Relaxed structures from a DFT study of Cu on Zn's site in ZnTe (F-43m)

They can include metastable forms and reference structures, such as a clean host or a free molecule. Learned potentials proposed many of the starting structures, and made any amorphous part.

A periodic cell (CuTe128Zn127, net moment 1 μB), relaxed in HSE06:
256
Lattice="-12.2927 12.2927 12.2927 12.2927 -12.2927 12.2927 12.2927 12.2927 -12.2927" pbc="T T T"
Te 10.76 13.823 -10.759
Te 10.76 10.753 -7.689
Zn 9.219 9.219 -6.153
Zn 9.221 15.353 -6.159
Te 7.681 4.617 -4.617
Te 13.831 4.613 -4.612
Te 19.974 4.602 -4.602
Te 10.759 7.685 -4.617
Te 7.679 10.754 -4.617
Te 10.757 13.822 -4.617
Te 7.681 16.885 -4.627
Zn 6.149 3.079 -3.076
Zn 12.29 3.078 -3.076
Zn 18.433 3.067 -3.069
Zn 3.073 6.147 -3.073
Zn 15.366 6.147 -3.073
Zn 9.22 6.15 -3.079
Zn 6.142 9.219 -3.079
Zn 12.296 9.22 -3.079
Zn 3.073 12.292 -3.073
Zn 9.218 12.288 -3.079
Zn 6.148 15.361 -3.076
Zn 3.09 18.442 -3.07
Te 7.689 1.546 -1.544
Te 4.613 4.612 -1.537
Te 10.755 4.616 -1.539
Te 16.893 4.602 -1.534
Te 1.536 7.682 -1.535
Te 7.682 7.685 -1.54
Te 13.829 7.684 -1.538
Te 4.609 10.754 -1.537
Te 10.757 10.753 -1.54
Te 1.545 13.836 -1.534
Te 7.684 13.823 -1.539
Te 4.634 16.913 -1.534
Te 1.552 19.978 -1.533
Zn 3.089 3.064 0.001
Zn 9.219 3.079 0
Zn 15.349 3.064 0
Zn 21.512 3.066 0
Zn 0.004 6.14 0.001
Zn 6.148 6.15 0.001
Zn 12.29 6.15 0
Zn 18.435 6.14 0
Zn 3.073 9.219 0
Zn 9.219 9.219 0
Zn 0.004 12.299 0
Zn 6.148 12.289 0
Zn 12.29 12.289 0.001
Zn 3.089 15.375 0
Zn 9.219 15.36 0
Zn 0.01 18.444 -0.001
Te 4.634 1.526 1.535
Te 10.749 1.545 1.544
Te 16.888 1.529 1.535
Te 1.545 4.603 1.535
Te 7.683 4.616 1.54
Te 13.825 4.612 1.537
Te 19.972 4.602 1.534
Te -1.536 7.679 1.534
Te 4.609 7.684 1.538
Te 10.757 7.685 1.541
Te 1.536 10.757 1.535
Te 7.682 10.753 1.541
Te -1.534 13.836 1.535
Te 4.613 13.826 1.537
Te 10.755 13.823 1.54
Te 1.55 16.91 1.535
Te -1.532 19.978 1.534
Zn 3.09 -0.003 3.07
Zn 9.206 0.017 3.09
Zn 15.341 -0.009 3.065
Zn 21.512 -0.007 3.067
Zn 0.005 3.067 3.069
Zn 6.148 3.078 3.077
Zn 12.289 3.079 3.076
Zn 18.431 3.066 3.069
Zn 3.073 6.147 3.073
Zn 15.366 6.147 3.073
Zn 9.218 6.15 3.079
Zn -0.002 9.22 3.07
Zn 6.142 9.22 3.08
Zn 12.296 9.219 3.08
Zn 3.073 12.292 3.073
Zn 9.22 12.288 3.079
Zn 0.007 15.373 3.069
Zn 6.15 15.36 3.076
Zn 3.098 18.448 3.065
Zn 0.01 21.513 3.068
Te 7.69 -4.617 4.619
Te 4.634 -1.539 4.599
Te 10.749 -1.529 4.619
Te 16.888 -1.539 4.603
Te 1.545 1.532 4.605
Te 13.823 1.538 4.611
Te 19.971 1.527 4.601
Te 7.681 1.554 4.627
Te -1.535 4.602 4.603
Te 4.608 4.613 4.613
Te 10.757 4.617 4.617
Te 16.901 4.607 4.607
Te 1.533 7.683 4.607
Te 7.679 7.685 4.617
Te 13.838 7.685 4.617
Te -1.538 10.759 4.604
Te 4.6 10.754 4.617
Te 10.759 10.754 4.617
Te 1.538 13.832 4.607
Te 7.681 13.822 4.617
Te -1.533 16.912 4.601
Te 4.615 16.901 4.611
Te 1.551 19.977 4.602
Zn 18.433 -6.142 6.14
Zn 3.089 -3.073 6.137
Zn 15.349 -3.074 6.137
Zn 0.005 -0.005 6.14
Zn 18.431 -0.005 6.139
Zn 3.072 3.074 6.147
Zn 15.365 3.072 6.146
Zn -0.004 6.143 6.141
Zn -3.074 9.219 6.141
Zn -6.143 12.296 6.141
Zn -0.002 12.296 6.142
Zn -3.075 15.378 6.134
Zn 3.074 15.366 6.146
Zn 0.007 18.444 6.139
Zn 6.15 -6.15 6.152
Zn 12.29 -6.15 6.151
Zn 9.219 -3.073 6.152
Zn 6.148 0.003 6.151
Zn 12.289 0.003 6.152
Zn 9.221 3.086 6.159
Zn 6.139 6.151 6.154
Zn 12.298 6.151 6.153
Zn 3.057 9.22 6.156
Zn 9.219 9.219 6.154
Zn 6.14 12.288 6.153
Zn 9.218 15.353 6.159
Te 13.83 -7.686 7.686
Te 4.613 -4.61 7.686
Te 10.755 -4.613 7.689
Te 16.893 -4.608 7.676
Te 1.545 -1.539 7.676
Te 7.684 -1.534 7.689
Te 13.825 -1.537 7.686
Te 4.608 1.539 7.686
Te 10.757 1.544 7.691
Te 16.9 1.533 7.681
Te 1.53 4.608 7.682
Te 7.678 4.619 7.693
Te 13.838 4.614 7.688
Te -7.658 7.685 7.694
Te -1.544 7.675 7.674
Te 4.595 7.685 7.691
Te 10.76 7.686 7.689
Te -4.603 10.763 7.674
Te 1.511 10.754 7.694
Te 7.678 10.753 7.689
Te -7.677 13.83 7.682
Te -1.535 13.847 7.666
Te 4.6 13.825 7.688
Te 10.76 13.82 7.693
Zn 9.22 -6.152 9.224
Zn 6.148 -3.073 9.223
Zn 12.29 -3.074 9.223
Zn 3.073 -0.001 9.22
Zn 9.218 0.005 9.224
Zn -0.004 3.067 9.217
Zn 6.139 3.08 9.225
Zn 12.298 3.079 9.224
Zn -3.086 6.129 9.203
Zn 3.048 6.155 9.229
Zn 9.22 6.153 9.226
Zn -6.092 9.207 9.237
Zn -0.055 9.232 9.237
Zn 6.136 9.22 9.225
Zn 12.302 9.219 9.225
Zn -9.195 12.284 9.229
Zn -3.061 12.31 9.203
Zn 3.056 12.289 9.223
Zn 9.219 12.286 9.226
Te -1.544 4.6 10.749
Te 10.759 -7.69 10.759
Te 7.682 -4.614 10.759
Te 4.609 -1.536 10.758
Te 10.757 -1.533 10.759
Te 1.533 1.534 10.756
Te 7.679 1.543 10.759
Te 4.595 4.617 10.758
Te 10.76 4.616 10.759
Te -4.529 7.694 10.767
Te 1.499 7.689 10.762
Te 7.677 7.686 10.759
Te -1.618 10.745 10.767
Te -7.646 10.75 10.762
Te 4.594 10.753 10.759
Te 10.761 10.753 10.759
Te -10.742 13.822 10.758
Te 1.511 13.819 10.759
Te 7.678 13.823 10.759
Zn 3.073 -3.073 12.293
Zn 9.219 -3.073 12.293
Zn 6.142 0.006 12.293
Zn 3.057 3.082 12.294
Zn 9.219 3.08 12.293
Zn -6.092 6.163 12.281
Zn -0.055 6.163 12.306
Zn 6.136 6.151 12.294
Zn -9.193 9.219 12.293
Cu -3.073 9.219 12.293
Zn 3.046 9.219 12.293
Zn 9.219 9.219 12.293
Zn -12.283 12.288 12.294
Zn -6.092 12.276 12.306
Zn -0.055 12.275 12.281
Zn 6.136 12.288 12.292
Te 4.609 -4.611 13.828
Te 1.536 -1.538 13.831
Te 7.682 -1.533 13.827
Te 4.601 1.543 13.827
Te -4.603 4.601 13.837
Te 1.512 4.62 13.827
Te 7.678 4.616 13.827
Te -7.646 7.689 13.824
Te -1.618 7.693 13.818
Te 4.594 7.686 13.827
Te -4.529 10.746 13.818
Te 1.499 10.75 13.823
Te -10.741 10.753 13.827
Te 7.677 10.753 13.827
Zn -6.092 9.232 15.349
Zn -0.055 9.207 15.349
Zn 9.218 -6.152 15.362
Zn 6.148 -3.074 15.363
Zn 3.073 -0.001 15.366
Zn 9.22 0.005 15.362
Zn -0.002 3.068 15.369
Zn 6.14 3.079 15.362
Zn -3.06 6.129 15.383
Zn 3.056 6.149 15.363
Zn 9.219 6.153 15.36
Zn 6.136 9.219 15.361
Te 7.684 -4.613 16.897
Te 4.613 -1.537 16.9
Te 1.538 1.533 16.905
Te 7.681 1.544 16.895
Te -1.535 4.592 16.92
Te 4.6 4.614 16.898
Te 1.512 7.685 16.892
Te 7.678 7.686 16.896
Zn 6.148 -6.15 18.435
Zn 3.089 -3.074 18.449
Zn 0.007 -0.005 18.447
Zn 3.074 3.072 18.44
Te 1.55 -1.539 19.983
Zn 0.007 3.066 21.517

A periodic cell (CuTe128Zn127, charge -1), relaxed in HSE06:
256
Lattice="-12.2927 12.2927 12.2927 12.2927 -12.2927 12.2927 12.2927 12.2927 -12.2927" pbc="T T T"
Te 10.756 10.756 -7.689
Te 7.681 13.832 -7.681
Zn 6.149 6.148 -6.151
Zn 9.221 9.222 -6.152
Zn 15.364 9.217 -6.152
Zn 12.29 12.291 -6.152
Zn 6.143 12.297 -6.145
Te 7.684 4.611 -4.611
Te 13.829 4.61 -4.611
Te 4.61 7.682 -4.61
Te 10.757 7.684 -4.612
Te 7.683 10.756 -4.611
Te 4.607 13.833 -4.609
Zn 12.293 3.073 -3.073
Zn 18.442 3.07 -3.068
Zn 9.22 6.147 -3.074
Zn 15.365 6.147 -3.072
Zn 6.146 9.22 -3.073
Zn 12.293 9.22 -3.073
Zn 3.071 12.298 -3.071
Zn 9.22 12.292 -3.072
Zn 6.143 15.369 -3.068
Zn 3.043 18.469 -3.033
Te 13.83 1.537 -1.536
Te 19.975 1.537 -1.537
Te 4.607 4.606 -1.537
Te 10.756 4.61 -1.536
Te 16.901 4.611 -1.536
Te 1.536 7.681 -1.538
Te 7.683 7.683 -1.536
Te 13.828 7.684 -1.535
Te 4.61 10.757 -1.537
Te 10.757 10.755 -1.535
Te 1.536 13.835 -1.537
Te 7.684 13.828 -1.536
Te 4.61 16.902 -1.537
Zn 12.291 -0.001 -0.001
Zn 18.444 0.003 0.003
Zn 3.061 3.058 -0.012
Zn 9.215 3.07 -0.002
Zn 15.364 3.077 0.004
Zn 21.509 3.068 0.003
Zn 6.143 6.142 -0.002
Zn 12.29 6.148 0.005
Zn 3.072 9.218 -0.001
Zn 9.221 9.217 0.005
Zn 0.003 12.298 -0.002
Zn 6.149 12.291 0.004
Zn 3.076 15.371 0.003
Zn 6.141 18.436 0.003
Zn 0.04 18.469 -0.03
Zn 3.043 21.472 -0.03
Te 13.83 -1.536 1.536
Te 19.975 -1.537 1.537
Te -1.537 1.537 1.537
Te 4.606 1.533 1.532
Te 10.755 1.535 1.535
Te 16.9 1.539 1.539
Te 1.536 4.606 1.534
Te 7.681 4.608 1.534
Te 13.828 4.612 1.54
Te -1.537 7.682 1.536
Te 4.608 7.682 1.535
Te 10.756 7.684 1.542
Te 1.537 10.757 1.536
Te 7.685 10.756 1.54
Te -1.536 13.833 1.534
Te 4.612 13.828 1.539
Te 1.536 16.902 1.537
Te 1.534 23.046 1.521
Zn 12.293 -3.073 3.073
Zn 18.442 -3.068 3.07
Zn 3.061 -0.012 3.058
Zn 9.215 -0.002 3.07
Zn 15.364 0.004 3.076
Zn 21.509 0.003 3.068
Zn -0.006 3.07 3.07
Zn 6.141 3.068 3.068
Zn 12.287 3.076 3.076
Zn 18.434 3.079 3.078
Zn -3.077 6.148 3.076
Zn 3.071 6.142 3.07
Zn 9.216 6.143 3.078
Zn 15.354 6.158 3.088
Zn 0 9.22 3.073
Zn 6.149 9.214 3.076
Zn 12.292 9.22 3.093
Zn -3.071 12.297 3.07
Zn 3.077 12.291 3.076
Zn 9.231 12.281 3.088
Zn 0.005 15.369 3.07
Zn 6.152 15.361 3.078
Zn 3.076 18.436 3.067
Zn 0 21.512 3.052
Te 7.684 -4.61 4.611
Te 13.829 -4.61 4.61
Te 4.607 -1.537 4.606
Te 10.756 -1.536 4.609
Te 16.901 -1.536 4.611
Te 1.536 1.534 4.606
Te 7.681 1.535 4.607
Te 13.828 1.54 4.612
Te -1.538 4.611 4.611
Te 4.608 4.608 4.607
Te 10.756 4.609 4.609
Te 16.898 4.614 4.613
Te -4.613 7.684 4.612
Te 1.537 7.683 4.61
Te 7.682 7.683 4.609
Te 13.827 7.686 4.625
Te -1.537 10.757 4.61
Te 4.613 10.756 4.612
Te 10.758 10.754 4.624
Te -4.608 13.832 4.607
Te 1.537 13.828 4.611
Te 7.687 13.826 4.613
Te -1.536 16.905 4.606
Te 4.612 16.9 4.611
Te -4.608 19.976 4.606
Te 1.536 19.976 4.604
Zn 6.149 -6.15 6.148
Zn 9.22 -3.074 6.147
Zn 15.365 -3.072 6.147
Zn 6.143 -0.002 6.142
Zn 12.29 0.006 6.148
Zn -3.077 3.076 6.148
Zn 3.071 3.07 6.142
Zn 9.216 3.079 6.143
Zn -0.001 6.147 6.147
Zn 6.152 6.143 6.143
Zn -3.079 9.222 6.148
Zn 3.079 9.217 6.148
Zn 0.001 12.292 6.147
Zn -3.071 15.369 6.142
Zn 3.077 15.363 6.148
Zn 0.002 18.441 6.141
Zn 15.354 3.088 6.158
Zn 12.252 6.177 6.176
Zn 18.424 6.158 6.158
Zn 9.249 9.179 6.176
Zn 6.161 12.281 6.158
Zn 9.231 15.351 6.158
Te 4.61 -4.61 7.682
Te 10.757 -4.612 7.684
Te 1.536 -1.537 7.681
Te 7.683 -1.536 7.682
Te 13.828 -1.535 7.683
Te -1.537 1.537 7.682
Te 4.608 1.535 7.682
Te 10.756 1.542 7.683
Te -4.613 4.612 7.683
Te 1.537 4.61 7.682
Te 7.682 4.609 7.683
Te 13.827 4.625 7.685
Te -1.539 7.684 7.684
Te 4.615 7.683 7.683
Te 10.79 7.717 7.717
Te 16.887 7.685 7.685
Te 13.795 10.722 7.717
Te -4.615 10.756 7.683
Te 1.538 10.755 7.684
Te 7.698 10.754 7.685
Te -7.683 13.83 7.683
Te -1.537 13.829 7.682
Te 4.613 13.827 7.683
Te 10.758 13.814 7.685
Zn 9.221 -6.152 9.222
Zn 15.364 -6.152 9.217
Zn 6.146 -3.073 9.219
Zn 12.293 -3.073 9.219
Zn 3.072 -0.001 9.218
Zn 9.221 0.006 9.217
Zn 0 3.073 9.219
Zn 6.149 3.076 9.214
Zn 12.293 3.094 9.219
Zn -3.079 6.148 9.222
Zn 3.079 6.148 9.217
Zn 9.249 6.177 9.179
Zn -6.167 9.22 9.219
Zn 0 9.22 9.219
Zn 6.167 9.22 9.219
Cu 12.293 9.219 9.219
Zn -3.079 12.291 9.217
Zn 3.079 12.291 9.222
Zn -6.15 15.363 9.214
Zn 9.249 12.263 9.259
Te 13.795 7.717 10.722
Te 10.79 10.722 10.722
Te 10.756 -7.688 10.755
Te 7.683 -4.61 10.756
Te 4.61 -1.536 10.757
Te 10.757 -1.534 10.755
Te 1.537 1.537 10.757
Te 7.685 1.54 10.755
Te -1.538 4.61 10.756
Te 4.613 4.612 10.755
Te 10.758 4.625 10.753
Te -4.615 7.684 10.755
Te 1.538 7.684 10.755
Te 7.698 7.685 10.753
Te -7.698 10.754 10.754
Te -1.539 10.755 10.755
Te 4.615 10.756 10.756
Te -4.613 13.827 10.755
Zn 12.29 -6.152 12.291
Zn 6.143 -6.144 12.297
Zn 3.071 -3.07 12.298
Zn 9.22 -3.072 12.292
Zn 0.002 -0.002 12.298
Zn 6.149 0.004 12.29
Zn -3.071 3.07 12.296
Zn 3.077 3.076 12.291
Zn 9.231 3.088 12.281
Zn 0.001 6.147 12.291
Zn 6.161 6.158 12.281
Zn -3.079 9.217 12.291
Zn 3.079 9.222 12.291
Zn 9.249 9.26 12.262
Zn -6.161 12.281 12.281
Zn 12.252 12.263 12.262
Te 7.681 -7.681 13.831
Te 4.607 -4.609 13.833
Te 1.536 -1.537 13.835
Te 7.684 -1.536 13.828
Te -1.536 1.534 13.833
Te 4.612 1.539 13.827
Te -4.608 4.608 13.831
Te 1.537 4.611 13.828
Te 7.687 4.614 13.825
Te -7.683 7.683 13.83
Te -1.538 7.683 13.829
Te 4.613 7.684 13.827
Te 10.758 7.685 13.814
Te -4.613 10.755 13.827
Zn 6.143 -3.067 15.369
Zn 3.076 0.003 15.371
Zn 0.005 3.07 15.369
Zn 6.151 3.079 15.36
Zn -3.071 6.142 15.369
Zn 3.077 6.148 15.363
Zn 9.231 6.158 15.351
Zn -6.15 9.214 15.363
Te 4.61 -1.537 16.902
Te 1.536 1.537 16.902
Te -1.536 4.606 16.905
Te 4.612 4.612 16.9
Zn 6.141 0.003 18.436
Zn 3.076 3.068 18.436
Zn 0.002 6.141 18.44
Zn 3.043 -3.033 18.469
Zn 0.04 -0.03 18.469
Te -4.608 4.606 19.976
Te 1.536 4.604 19.976
Zn 3.043 -0.03 21.472
Zn 0 3.053 21.512
Te 1.534 1.522 23.046

A periodic cell (CuTe128Zn127, net moment 1 μB), relaxed in DD-r2SCAN (12.7% exact exchange):
256
Lattice="-12.2229 12.2229 12.2229 12.2229 -12.2229 12.2229 12.2229 12.2229 -12.2229" pbc="T T T"
Te 10.699 10.692 -7.645
Zn 9.167 9.167 -6.118
Zn 9.168 15.266 -6.124
Te 7.637 4.591 -4.591
Te 13.752 4.586 -4.586
Te 19.86 4.576 -4.576
Te 10.698 7.641 -4.591
Te 7.636 10.693 -4.591
Te 10.696 13.743 -4.591
Te 7.637 16.79 -4.6
Zn 18.328 3.05 -3.051
Zn 6.114 3.061 -3.059
Zn 12.22 3.06 -3.059
Zn 3.055 6.112 -3.055
Zn 9.168 6.116 -3.061
Zn 15.278 6.112 -3.055
Zn 6.107 9.167 -3.062
Zn 12.226 9.168 -3.062
Zn 3.055 12.223 -3.055
Zn 9.166 12.219 -3.061
Zn 6.113 15.274 -3.059
Zn 3.072 18.337 -3.053
Te 7.646 1.536 -1.535
Te 4.587 4.586 -1.528
Te 10.694 4.589 -1.53
Te 16.797 4.576 -1.526
Te 1.527 7.638 -1.526
Te 7.638 7.642 -1.532
Te 13.75 7.641 -1.529
Te 4.583 10.693 -1.529
Te 10.695 10.692 -1.532
Te 7.64 13.745 -1.53
Te 1.536 13.758 -1.526
Te 4.607 16.817 -1.525
Te 1.542 19.865 -1.525
Zn 3.071 3.047 0.001
Zn 15.262 3.047 -0.001
Zn 21.39 3.049 0
Zn 9.167 3.061 0
Zn 0.003 6.105 0
Zn 6.113 6.115 0.001
Zn 12.22 6.115 0
Zn 18.33 6.105 0
Zn 3.055 9.167 0
Zn 9.167 9.167 0
Zn 0.004 12.229 0
Zn 6.113 12.22 0
Zn 12.22 12.22 0.001
Zn 3.071 15.288 -0.001
Zn 9.167 15.273 0
Zn 0.009 18.339 -0.001
Te -1.524 1.522 1.525
Te 4.607 1.518 1.526
Te 10.688 1.536 1.535
Te 16.792 1.52 1.526
Te 1.536 4.576 1.526
Te 7.64 4.589 1.531
Te 13.747 4.586 1.528
Te 19.859 4.577 1.526
Te -1.528 7.635 1.525
Te 4.583 7.641 1.529
Te 10.695 7.642 1.532
Te 1.528 10.696 1.526
Te 7.638 10.692 1.532
Te 4.587 13.748 1.528
Te 10.694 13.745 1.531
Te -1.525 13.758 1.526
Te 1.541 16.814 1.526
Te -1.523 19.865 1.525
Zn 15.254 -0.009 3.047
Zn 21.39 -0.006 3.049
Zn 3.08 18.343 3.047
Zn 3.072 -0.003 3.053
Zn 9.154 0.016 3.072
Zn 0.005 3.05 3.052
Zn 18.327 3.049 3.051
Zn 6.113 3.06 3.059
Zn 12.219 3.061 3.059
Zn 3.055 6.112 3.055
Zn 9.166 6.116 3.061
Zn 15.278 6.112 3.055
Zn -0.002 9.168 3.052
Zn 6.107 9.168 3.062
Zn 12.226 9.167 3.062
Zn 3.055 12.222 3.055
Zn 9.168 12.219 3.061
Zn 0.007 15.286 3.051
Zn 6.114 15.273 3.059
Zn 0.009 21.391 3.051
Te 7.646 -4.591 4.592
Te 4.607 -1.53 4.573
Te 10.688 -1.521 4.592
Te 16.792 -1.53 4.576
Te 1.536 1.523 4.579
Te 7.637 1.544 4.6
Te 13.745 1.529 4.585
Te 19.858 1.519 4.574
Te -1.527 4.576 4.576
Te 4.582 4.587 4.586
Te 10.696 4.591 4.591
Te 16.805 4.581 4.581
Te 1.524 7.639 4.581
Te 7.636 7.642 4.591
Te 13.759 7.641 4.591
Te -1.529 10.698 4.578
Te 4.574 10.693 4.591
Te 10.698 10.693 4.591
Te 7.637 13.743 4.591
Te 1.529 13.753 4.581
Te -1.524 16.815 4.575
Te 4.589 16.805 4.585
Te 1.541 19.864 4.576
Zn 6.115 -6.115 6.117
Zn 12.221 -6.115 6.116
Zn 18.328 -6.107 6.105
Zn 3.071 -3.055 6.102
Zn 9.167 -3.056 6.117
Zn 15.262 -3.057 6.103
Zn 0.005 -0.004 6.105
Zn 6.113 0.003 6.116
Zn 12.219 0.003 6.117
Zn 18.327 -0.005 6.104
Zn 3.055 3.056 6.112
Zn 9.168 3.068 6.124
Zn 15.277 3.055 6.111
Zn -0.004 6.108 6.106
Zn 6.104 6.116 6.119
Zn 12.228 6.116 6.118
Zn -3.056 9.167 6.106
Zn 3.039 9.168 6.12
Zn 9.167 9.167 6.118
Zn -0.002 12.226 6.107
Zn 6.105 12.219 6.118
Zn -3.058 15.291 6.099
Zn 3.056 15.279 6.111
Zn 9.165 15.266 6.124
Zn 0.007 18.339 6.104
Te 13.752 -7.642 7.642
Te 4.587 -4.584 7.642
Te 10.694 -4.586 7.645
Te 16.797 -4.582 7.632
Te 1.536 -1.53 7.632
Te 7.64 -1.525 7.645
Te 13.747 -1.528 7.642
Te 4.582 1.53 7.642
Te 10.696 1.535 7.647
Te 16.805 1.525 7.637
Te 1.522 4.582 7.638
Te 7.635 4.593 7.648
Te 13.759 4.588 7.644
Te -7.616 7.642 7.65
Te -1.535 7.632 7.631
Te 4.569 7.641 7.647
Te 10.699 7.642 7.645
Te -4.577 10.702 7.631
Te 1.503 10.693 7.65
Te 7.635 10.692 7.645
Te 4.574 13.746 7.644
Te 10.699 13.742 7.648
Te -7.634 13.752 7.638
Te -1.527 13.767 7.623
Zn 9.168 -6.117 9.171
Zn 6.113 -3.055 9.17
Zn 12.22 -3.056 9.171
Zn 3.055 0 9.168
Zn 9.166 0.005 9.171
Zn -0.004 3.05 9.164
Zn 6.104 3.063 9.172
Zn 12.228 3.062 9.171
Zn -3.069 6.095 9.151
Zn 3.031 6.12 9.176
Zn 9.167 6.118 9.173
Zn -6.059 9.155 9.184
Zn -0.054 9.179 9.184
Zn 6.101 9.168 9.172
Zn 12.232 9.166 9.172
Zn -9.143 12.214 9.176
Zn -3.044 12.239 9.151
Zn 3.039 12.22 9.17
Zn 9.166 12.217 9.174
Te 10.698 -7.646 10.697
Te 7.638 -4.587 10.698
Te 4.583 -1.527 10.697
Te 10.695 -1.524 10.698
Te 1.524 1.525 10.695
Te 7.636 1.535 10.697
Te -1.535 4.575 10.688
Te 4.569 4.591 10.697
Te 10.699 4.589 10.698
Te 1.491 7.645 10.701
Te 7.634 7.642 10.698
Te -4.505 7.651 10.707
Te -7.603 10.689 10.701
Te -1.607 10.683 10.707
Te 4.568 10.692 10.698
Te 10.7 10.692 10.698
Te -10.682 13.743 10.697
Te 1.503 13.74 10.697
Te 7.635 13.745 10.698
Zn 3.055 -3.056 12.223
Zn 9.167 -3.056 12.223
Zn 6.107 0.006 12.223
Zn 3.039 3.065 12.224
Zn 9.167 3.063 12.223
Zn -6.059 6.129 12.211
Zn -0.053 6.128 12.235
Zn 6.101 6.116 12.224
Zn -9.141 9.167 12.223
Cu -3.056 9.167 12.223
Zn 3.029 9.167 12.223
Zn 9.167 9.167 12.223
Zn -12.213 12.218 12.224
Zn -6.059 12.206 12.235
Zn -0.054 12.206 12.211
Zn 6.101 12.218 12.222
Te 4.583 -4.585 13.749
Te 7.638 -1.524 13.748
Te 4.574 1.535 13.749
Te 1.503 4.594 13.748
Te 7.635 4.589 13.748
Te -7.603 7.645 13.745
Te 4.568 7.642 13.748
Te -1.607 7.651 13.739
Te -10.68 10.692 13.748
Te -4.505 10.683 13.739
Te 1.491 10.689 13.745
Te 7.634 10.692 13.748
Te 1.527 -1.529 13.752
Te -4.577 4.575 13.758
Zn 9.166 -6.117 15.274
Zn 6.113 -3.056 15.275
Zn 3.055 0 15.278
Zn 9.168 0.005 15.275
Zn -0.002 3.051 15.282
Zn 6.105 3.062 15.274
Zn -3.043 6.095 15.295
Zn 3.039 6.114 15.276
Zn 9.166 6.118 15.272
Zn -6.059 9.179 15.262
Zn -0.054 9.155 15.262
Zn 6.101 9.166 15.274
Te 7.64 -4.586 16.801
Te 4.587 -1.528 16.804
Te 1.529 1.525 16.809
Te 7.637 1.535 16.799
Te -1.527 4.567 16.823
Te 4.574 4.588 16.802
Te 1.503 7.642 16.796
Te 7.635 7.642 16.801
Zn 6.113 -6.115 18.33
Zn 3.071 -3.057 18.343
Zn 0.007 -0.005 18.341
Zn 6.114 0.003 18.329
Zn 3.056 3.055 18.335
Te 1.541 -1.53 19.869
Zn 0.007 3.049 21.395
